amorphous InGaZnO4 of low density (4.75 g/cm³), O atom (neighbours Ga at 1.77 Å (which has 4 O), Ga at 1.79 Å (4 O); 2.46 Å from the defect) at an O vacancy (charge 0; the missing O was bonded to 1 In, 2 Ga and 1 Zn; nearest metals Ga at 1.6 Å, In at 2.1 Å, Ga at 2.2 Å, Zn at 2.5 Å and Ga at 2.9 Å), 1 eV broadening, energy scale calibrated to ZnO's measured peak by r²SCAN with half a core hole (remark: not checked against measurements; a learned potential made the glass) => O K-edge XAS peak cross-section (1st of 3 peaks) 0.97 Mb, peak absorption cross section at the oxygen K edge (2nd peak out of 3) 1.01 Mb, peak absorption cross section σ$_{peak}$ at the oxygen K edge (3rd peak out of 3) 0.53 Mb